First-principles data

crystal & space group & functional & remark & ΔH$_f$ [eV atom⁻¹] \\
\hline
Sc$_4$O$_4$TeSe & Cmmm & PBEsol & - & -2.90 \\
SnNiAg$_2$ & F$\bar{4}$3m & PBE & doubtful: it includes the strain energy of another functional's geometry & 0.08 \\
NiCoHfSi$_2$ & I$\bar{4}$m2 & PET-OMat-S (machine-learned potential) & - & -0.74 \\
Sn4S3Se5 & Cm & PBE+D3(BJ) & - & -0.42 \\
NiRuSi & F$\bar{4}$3m & rSCAN & - & 0.05 \\
NiRu$_2$Co & P3m1 & r2SCAN & doubtful: it includes the strain energy of another functional's geometry & 0.14 \\
ordered Hf$_{1.5}$Zr$_{0.5}$N & Imma & PBEsol & doubtful: it includes the strain energy of another functional's geometry & -1.38 \\
ScBN$_2$ & R3m & LDA & - & -1.26 \\
Zn$_2$MgO$_3$ & P2$_1$/m & r²SCAN+rVV10 & doubtful: it includes the strain energy of another functional's geometry & -2.05 \\
ordered PbZr$_{0.5}$Hf$_{0.5}$O$_3$ & Cm & vdW-DF2 & - & -2.87 \\
TiW2NbCo8 & R3m & PBEsol & - & -0.14 \\
GeBi2As2I2 & R-3m & r²SCAN+rVV10 & - & -0.25 \\